Calculated properties

Ru$_5$Nb$_2$Ti$_3$ in P$\bar{1}$; vdW-DF3-opt2; average DOS within approximately ±0.4 eV of the Fermi level: 0.782 states/eV per atom
CdBaOPo in P6$_3$mc, (11$\bar{2}$0) slab, d$_{slab}$ = 4.5 Å; PBEsol; calculated electronic band gap: 2.0 eV
MgScPd4Sn2 in R-3m, (11-20) surface, 9.1 Å film; r2SCAN; average nearest-neighbor distance: 2.719 Å; slab thickness between the outermost nuclei: 7.122 Å; shortest interatomic contact: 2.663 Å
Rh$_2$ZrSc in Fm$\bar{3}$m; r2SCAN; a-axis length: 6.498 Å